Within DFT (LDA), Fe2HfTiO6 [R3, #146] (remark: doubtful: the run may have ended in a false, metastable or unconverged electronic or spin state) is found to have a volume of 9.9 Å³ per atom.

Within DFT-PBEsol, InMnO3 [P6_3/mmc, #194] (-0.8% biaxial strain parallel to (0001)) (remark: not the ground state) is found to have a volume of 11.4 Å³ per atom.

Within GFN1-xTB (tight binding), TaW2MoSe8 [P-6m2, #187] is found to have a volume of 19.0 Å³ per atom.

Within PET-OMat-S (machine-learned potential), PbSi2C3 [P6_3mc, #186] (+1.5% biaxial strain parallel to (11-20)) is found to have a volume of 13.3 Å³ per atom.

Within PET-OMat-S (machine-learned potential), TlGaBi2 [P4/mmm] is found to have a volume of 29.6 Å³ per atom.

Within DFT-PBE, SnSi2 [P3m1] is found to have a volume of 25.2 Å³ per atom.

Within DFT (r2SCAN), WSO6 [P4mm, #99] is found to have a volume of 12.1 Å³ per atom.

Within DFT-PBE, B2 ruthenium monosilicide (ε_[110] = -1%, uniaxial) is found to have a volume of 12.6 Å³ per atom.

NiCu3Al [R3m, #160] was studied in EAM (force field), where its volume equals 12.6 Å³ per atom.

TiSiO4 [Cmmm] (+1% uniaxial strain along [001]) was studied in DFT-PBEsol, where its volume equals 9.1 Å³ per atom.

PbSiCSn [Pmm2, #25] (ε_[010] = +2%, uniaxial) was studied in rev-vdW-DF2, where its volume equals 23.0 Å³ per atom.

Within RPBE, low-temperature trilithium arsenate is found to have a volume of 11.6 Å³ per atom.